{"formula": "Na₃MoO₄", "sg": "Pmn2₁, orthorhombic", "case": "temperature: 300", "xc": "hybrid DFT (HSE06)", "4ph share of the total scattering rate of heat-carrying phonons at 300 K (HSE06 phonon BTE) [%]": 21.0, "κ-weighted median phonon MFP (HSE06, BTE, 300 K) [nm]": 18.0}
{"formula": "chalcopyrite cadmium germanium arsenide", "case": "temperature: 300", "xc": "hybrid DFT (HSE06)", "4ph share of the total scattering rate of heat-carrying phonons at 300 K (HSE06 phonon BTE) [%]": 12.1, "κ-weighted median phonon MFP (HSE06, BTE, 300 K) [nm]": 255.5}